tetragonal Ca₁₁Bi₂O₁₁ in I4/mmm
functional: rev-vdW-DF2
formation energy: -2.82 eV/atom